[r2SCAN] TiSi₂C₃ (P6₃mc): CBM effective mass = 0.83 m_e
[HISS] Ga4PAsSb2 (Pmm2): V/N = 24.6 A^3/atom
[LDA] As₄S₃O (P1), under biaxial strain of -3% in the (001) plane: energy relative to the unstrained structure = 12.68 meV/atom, mean in-plane stress σ∥ (positive = tensile) = -3.556 GPa
[TASK] LaLiS₂ (P3̄m1) (remark: doubtful): harmonic mean of the directional hole effective masses = 0.868 m_e